Computed values

Calculations on an ordered monolayer of the thiol C8H18S (R-SH → RS* + ½ H2, R = octyl) on bare Cu(111) surface (4.55 molecules per nm², 1 per cell) with BEEF-vdW on rev-vdW-DF2 geometries (remark: not checked against measurements) yield a work function of the uncoated surface of 4.97 eV.